Computed values

According to optB88-vdW//r2SCAN+rVV10, the reaction HfCp(NMe2)3 → C11H22HfN3* + H* (by C-H scission; HfCp(NMe2)3 = (cyclopentadienyl)tris(dimethylamido)hafnium) at a full inhibitor layer of aniline (bound by aniline → C6H6N* + ½ H2; 1.9 per nm²) on pristine Ru(0001) (1.57 nm² periodic slab model) (remark: not checked against measurements) has an apparent barrier (transition state vs. separated reactants) of -0.36 eV, a ΔE‡ (from the adsorbed state) of 0.87 eV, a change in transition-state energy on inhibition, inhibited minus uninhibited, most favourable site on each surface of 1.81 eV and a reaction energy to the adsorbed products, relative to the separated reactants of -1.17 eV.